Task: estimate the r²SCAN result for OSr3Te2 (space group C2/c).
Answer: net magnetic moment μ 0.00 μB per atom

Task: estimate the HSE06 result for PdSe (space group P4_2/mbc).
Answer: calculated E_g^dir 0.99 eV

Task: estimate the PBEsol+DMFT at 600 K with a fixed double counting, paramagnetic result for B4Mn (space group Im-3m).
Answer: band gap of the paramagnetic state from DMFT 0.0 eV, mass renormalisation factor within DMFT 1.07, Sommerfeld coefficient γ per formula unit from DMFT 3.2 mJ/(mol K²), instantaneous local moment (DFT+DMFT) 1.712 μB and DMFT local moment m_loc on long timescales 0.07 μB

Task: estimate the r2SCAN+rVV10 result for O6PtSeZn (space group P-31c).
Answer: incompressibility 166 GPa